triclinic ZnInGaTe3S (P1, triclinic) was studied in GW (G₀W₀@r2SCAN), where its calculated bandgap energy equals 2.0 eV.